First-principles data

HoWC<sub>2</sub> in Pnma / DFT (r2SCAN) / bulk modulus B: 222 GPa
Ba<sub>2</sub>PdGa<sub>7</sub> in P4mm / DFT (r2SCAN) / bulk modulus B: 58 GPa
Ba2MnReO6 in Fm-3m / DFT (r2SCAN) / bulk modulus B: 137 GPa
Zr<sub>6</sub>MnTe<sub>2</sub> in P-62m / DFT (r2SCAN) / bulk modulus B: 109 GPa
RbLiMoO4 in Cc / DFT (r2SCAN) / bulk modulus B: 23 GPa
CoAs<sub>2</sub>O<sub>6</sub> in P-31m / r2SCAN+U / bulk modulus B: 169 GPa
Ti<sub>4</sub>Rh<sub>7</sub>Si<sub>6</sub> in Im-3m / DFT (r2SCAN) / bulk modulus B: 208 GPa
murdochite-type Mg<sub>6</sub>MnO<sub>8</sub> / DFT (r2SCAN) / bulk modulus B: 152 GPa